First-principles data

Sr2BiI (R-3m)
functional: r2SCAN
E_form: -1.54 eV per atom

Rb4Li4TeSe3 (I4mm)
functional: PBEsol
E_form: -1.16 eV per atom

ordered HfS1.5Te0.5 (Pm, #6)
functional: BEEF-vdW
E_form: -1.42 eV per atom

KLiSe (Pnma, #62)
functional: PBEsol
E_form: -1.18 eV per atom

LaTlS2 (R-3m, #166)
functional: PBEsol
E_form: -1.50 eV per atom

AlBNAs (Pmm2, #25)
functional: LDA
remark: doubtful: it includes the strain energy of another functional's geometry
E_form: -0.39 eV per atom

Sc2SiGeS6 (R3)
functional: HSE06+D3(BJ)
E_form: -1.44 eV per atom

AuMgCu2 (P4/mmm)
functional: PET-OMAD-S (machine-learned potential)
E_form: -0.21 eV per atom

Nb3Mo2Ru (P4/mmm, #123)
functional: r2SCAN
E_form: -0.22 eV per atom

NbRuAl (Cmcm, #63)
functional: MACE-MPA-0 (machine-learned potential)
E_form: -0.42 eV per atom

K2ScO6Cl (Fm-3m, #225)
functional: RPA@r2SCAN
E_form: -1.05 eV per atom

Cd4Zn3S7 (R3m, #160)
functional: SCAN+rVV10
remark: doubtful: it includes the strain energy of another functional's geometry
E_form: -0.83 eV per atom